Simulation summary

Cu2 S3 Sn1 (Imm2), (001)-plane biaxial strain: -1% by MACE-MPA-0 (machine-learned potential) -> min. optical phonon freq. at Γ (imag. as negative) 68.31 cm-1
Pt1 Rb2 Se2 (Immm) by PBEsol -> computed smallest valence-to-conduction band gap at the same k-point 1.575 eV
BaMg2O3 (Immm), -2.25% biaxial strain in the (010) plane by HSE06 -> computed smallest valence-to-conduction band gap at the same k-point 5.057 eV
Hf1 P2 Zr3 (I4mm), at the lattice parameters of HfTi₃P₂ by WC -> N(E) within ~0.2 eV of EF 0.464 states/eV per atom
Cd4 Hg2 S1 Se4 Te1 (Cm) by r²SCAN-L -> formation enthalpy -0.50 eV per atom
C1 Zr5 (R3̄m) by SG4 -> cell volume per atom 19.8 Å³/atom
AuPt2Zn (I-4m2), -2% biaxial strain in the (001) plane by r2SCAN -> unit-cell edge length a 3.937 Å, unit-cell parameter c 7.892 Å, mass density 17.72 g/cm³, average nearest-neighbour interatomic distance 2.784 Å, minimum distance from Zn to its nearest neighbors 2.784 Å, longest center-to-vertex distance in the Zn coordination polyhedron 2.787 Å
Ga1 N6 Sc2 Y3 (P3m1) by PET-OMat-S (machine-learned potential) (remark: without LO-TO splitting) -> ω_max(Γ) 593 cm-1
Li1 Na1 Te1 (P4₂/mmc) by TPSS -> formation enthalpy -0.99 eV per atom
Gd3 K1 Na2 S6 (C2/m) by SevenNet-0 (machine-learned potential) -> shear modulus (VRH average) 22.92 GPa, Hill Young's modulus EH 58.48 GPa, Hill-averaged Poisson ratio 0.276, aggregate compressional wave velocity VP 4.213 km/s, polycrystalline transverse sound velocity 2.345 km/s, θD from the mean sound velocity 266.4 K
Cr1 Nb4 V1 (Amm2) by r2SCAN -> N(E) within ~0.4 eV of EF 1.295 states/eV per atom, largest normal-mode wavenumber at the simulation cell's Brillouin-zone center 251.6 cm-1, alloy formation enthalpy from the Cmmm parent compounds V₅Cr and Nb₅Cr 26.49 meV per atom
Ag1 Ca1 I1 Se1 (R3̄m) by rVV10 (remark: without LO-TO splitting) -> ω_max(Γ) 223 cm-1